When Cd3Zn2SeS3Te (Cm) is calculated with Stillinger-Weber (force field), the compression modulus is 67 GPa. When Sc3WRu4 (P4/mmm) is calculated with SevenNet-0 (machine-learned potential), the second-order elastic constant C44 is 38.87 GPa, the Voigt-Reuss-Hill Poisson ratio ν_VRH is 0.399, the longitudinal wave velocity of the polycrystalline aggregate is 5.161 km s⁻¹, the v_t (polycrystal) is 2.119 km s⁻¹ and the Θ_D (elastic) is 282.3 K. When Mg4Au4Cd3Ga (P-43m) is calculated with DFT (PBEsol), the computed band gap is 0.0 eV. When In2Ga2PAs3 (P3m1) (uniaxially strained by +1.2% along [0001]) is calculated with PET-OMAD-S (machine-learned potential) (remark: without LO-TO splitting), the highest-frequency Γ mode without LO–TO splitting is 309 1/cm. When CaCdPH (P63mc) is calculated with SevenNet-0 (machine-learned potential) (remark: without LO-TO splitting), the highest-frequency Γ mode without LO–TO splitting is 1098 1/cm. We ran DFT-LDA on Mg2C3 (Pnnm) and found that its average electronic part of the relative permittivity is 5.595 and its directionally averaged long-wavelength refractive index is 2.365. We ran SCAN+rVV10 on SrN6 (Fddd) and found that its computed band gap is 4.1 eV. When K3CuO2 (Ibam) is calculated with r2SCAN+D3(BJ), the static dielectric constant ε_0 is 10. When Cd2Si2PSbAs2 (C2) is calculated with DFT (r2SCAN), the volume per atom is 25 A^3/atom. When Ag2HgGeS3Te (Cm) is calculated with DFT (PBEsol), the compression modulus is 48 GPa. When rutile-type iridium(IV) oxide (uniaxially strained by +2% along [100]) is calculated with DFT (r2SCAN), the lowest optical phonon frequency at Γ (imaginary shown as negative) is 181.5 1/cm. We ran r2SCAN+rVV10 on Sr2Fe2OS2Cl2 (I4/mmm) (uniaxially strained by -1% along [001]) and found that its net magnetic moment μ is 0.9 μB/atom. We ran hybrid DFT (HSE06) on Sn5S4Te (C2/m) (lattice fixed to that of Pb5S4Te) and found that its computed direct band gap is 0.248 eV. When Ge3SnO6 (R-3) is calculated with DFT (PBEsol), the compression modulus is 110 GPa. We ran PET-OMat-S (machine-learned potential) on Mg6CdZn (I4/mmm) and found that its second-order elastic constant C44 is 25.20 GPa, its Voigt-Reuss-Hill Poisson ratio ν_VRH is 0.328, its longitudinal wave velocity of the polycrystalline aggregate is 4.201 km s⁻¹, its v_t (polycrystal) is 2.124 km s⁻¹ and its Θ_D (elastic) is 255.2 K. We ran DFT-LDA on Sn3NO4F3 (R3) and found that its volume per atom is 15 A^3/atom.